Calculated properties

According to r2SCAN+rVV10, the reaction O-Ge(OEt)3* + Se(SiMe3)2 → O-Ge(OEt)2(Se(SiMe3))* + SiMe3(OEt) (ligand swap with a co-reactant; following O-H* + Ge(OEt)4 → O-Ge(OEt)3* + EtOH; the grafted Ge is bonded to one O of the surface) on α-cristobalite SiO2(101) at a hydroxyl coverage of 4.9 nm⁻² (one OH per silanol Si) (slab area 1.63 nm² per cell) has a post-reaction HOMO level of the slab relative to E_vac (any gaseous by-product removed) of -6.08 eV, an energy of the slab's lowest unoccupied state relative to the vacuum level after reaction and removal of any gas-phase product of -1.24 eV and an outward dipole moment change Δμ per cell after the reaction step, relative to the surface before it, excluding any gas-phase product of 0.50 e Å.